DFT results

When Hg0.3125Cd0.6875S/ZnS0.25Te0.75 on InP(001) is calculated with HSE06 + spin-orbit coupling, the conduction-band offset (second layer minus the first layer) is 1.303 eV, the valence-band offset (first layer minus the second layer) is -0.956 eV, the calculated E_g(first layer) is 1.474 eV and the calculated E_g(second layer) is 1.821 eV. When the interface of InGaP (In fraction 0.5) with GaPSb (Sb fraction 0.125), (001) orientation, at the in-plane lattice constant of GaP₀.₉₃₇₅Sb₀.₀₆₂₅ is calculated with HSE06 + spin-orbit coupling, the conduction-band offset (second layer minus the first layer) is 0.003 eV, the valence-band offset (first layer minus the second layer) is -0.239 eV, the calculated E_g(first layer) is 1.978 eV and the calculated E_g(second layer) is 1.742 eV. When the interface of Al₀.₈₁₂₅Ga₀.₁₈₇₅As₀.₅Sb₀.₅ with InAlAs (In fraction 0.6875), (001) orientation, at the in-plane lattice constant of InP is calculated with HSE06 + spin-orbit coupling, the conduction-band offset (second layer minus the first layer) is -0.719 eV, the valence-band offset (first layer minus the second layer) is 0.157 eV, the calculated E_g(first layer) is 1.565 eV and the calculated E_g(second layer) is 1.003 eV. When the interface of GeSn (Sn fraction 0.0625) with In₀.₁₂₅Al₀.₃₁₂₅Ga₀.₅₆₂₅P₀.₈₇₅Sb₀.₁₂₅, (110) orientation, at the in-plane lattice constant of Ge is calculated with HSE06 + spin-orbit coupling (remark: this method failed a lab check: barrier for electrons), the conduction-band offset (second layer minus the first layer) is 0.291 eV. We ran HSE06 + spin-orbit coupling on the interface of In₀.₆₈₇₅Al₀.₃₁₂₅As₀.₆₈₇₅Sb₀.₃₁₂₅ with AlGaSb (Al fraction 0.375), (110) orientation, at the in-plane lattice constant of GaSb and found that its conduction-band offset (second layer minus the first layer) is 0.779 eV, its valence-band offset (first layer minus the second layer) is -0.335 eV, its calculated E_g(first layer) is 0.603 eV and its calculated E_g(second layer) is 1.047 eV. When GaSb/Al0.125Ga0.875Sb on GaSb(001) is calculated with HSE06 + spin-orbit coupling, the conduction-band offset (second layer minus the first layer) is 0.067 eV, the valence-band offset (first layer minus the second layer) is 0.060 eV, the calculated E_g(first layer) is 0.589 eV and the calculated E_g(second layer) is 0.716 eV. When Hg0.375Cd0.625S0.5625Te0.4375/Hg0.4375Mg0.5625S0.1875Se0.8125 on Hg0.6875Mg0.3125Se(001) is calculated with HSE06 + spin-orbit coupling, the conduction-band offset (second layer minus the first layer) is 0.280 eV, the valence-band offset (first layer minus the second layer) is 0.600 eV, the calculated E_g(first layer) is 0.683 eV and the calculated E_g(second layer) is 1.564 eV. We ran HSE06 + spin-orbit coupling on the interface of InAlAs (In fraction 0.75) with In₀.₅Al₀.₅As₀.₆₈₇₅Sb₀.₃₁₂₅, (001) orientation, at the in-plane lattice constant of InP and found that its conduction-band offset (second layer minus the first layer) is 0.450 eV, its valence-band offset (first layer minus the second layer) is -0.281 eV, its calculated E_g(first layer) is 0.878 eV and its calculated E_g(second layer) is 1.048 eV. When the interface of In₀.₅Al₀.₀₆₂₅Ga₀.₄₃₇₅As with InP, (001) orientation, at the in-plane lattice constant of InP is calculated with HSE06 + spin-orbit coupling, the conduction-band offset (second layer minus the first layer) is 0.234 eV, the valence-band offset (first layer minus the second layer) is 0.408 eV, the calculated E_g(first layer) is 0.742 eV and the calculated E_g(second layer) is 1.384 eV. When In0.5625Ga0.4375As0.9375P0.0625/InP on InP(001) is calculated with HSE06 + spin-orbit coupling, the conduction-band offset (second layer minus the first layer) is 0.310 eV, the valence-band offset (first layer minus the second layer) is 0.415 eV, the calculated E_g(first layer) is 0.659 eV and the calculated E_g(second layer) is 1.384 eV. When the interface of SiGe (Ge fraction 0.71875) with SiGe (Ge fraction 0.59375), (001) orientation, at the in-plane lattice constant of Si₀.₄₀₆₂₅Ge₀.₅₉₃₇₅ is calculated with HSE06 + spin-orbit coupling, the conduction-band offset (second layer minus the first layer) is -0.095 eV, the valence-band offset (first layer minus the second layer) is 0.130 eV, the calculated E_g(first layer) is 0.912 eV and the calculated E_g(second layer) is 0.948 eV. We ran HSE06 + spin-orbit coupling on the interface of In₀.₂₅Al₀.₇₅As₀.₄₃₇₅P₀.₅₆₂₅ with AlAsP (P fraction 0.375), (001) orientation, at the in-plane lattice constant of GaAs and found that its conduction-band offset (second layer minus the first layer) is -0.125 eV, its valence-band offset (first layer minus the second layer) is 0.044 eV, its calculated E_g(first layer) is 2.017 eV and its calculated E_g(second layer) is 1.935 eV. When the interface of InP with InGaP (In fraction 0.8125), (110) orientation, at the in-plane lattice constant of InP is calculated with HSE06 + spin-orbit coupling, the conduction-band offset (second layer minus the first layer) is -0.024 eV, the valence-band offset (first layer minus the second layer) is -0.050 eV, the calculated E_g(first layer) is 1.384 eV and the calculated E_g(second layer) is 1.310 eV. When the interface of InGaN (In fraction 0.25) with InAlN (In fraction 0.0625), (0001) orientation, at the in-plane lattice constant of GaN is calculated with HSE06 + spin-orbit coupling, the conduction-band offset (second layer minus the first layer) is 1.642 eV, the calculated E_g(first layer) is 2.295 eV and the calculated E_g(second layer) is 4.718 eV. When Zn0.8125Cd0.1875S0.4375Se0.5625/Hg0.0625Cd0.3125Mg0.625S on GaAs(001) is calculated with HSE06 + spin-orbit coupling, the conduction-band offset (second layer minus the first layer) is -0.084 eV, the valence-band offset (first layer minus the second layer) is 0.846 eV, the calculated E_g(first layer) is 2.368 eV and the calculated E_g(second layer) is 3.130 eV. When the interface of InAs with In₀.₆₂₅Al₀.₃₇₅As₀.₅Sb₀.₅, (001) orientation, at the in-plane lattice constant of InAs is calculated with HSE06 + spin-orbit coupling, the conduction-band offset (second layer minus the first layer) is 0.745 eV, the valence-band offset (first layer minus the second layer) is -0.257 eV, the calculated E_g(first layer) is 0.300 eV and the calculated E_g(second layer) is 0.787 eV.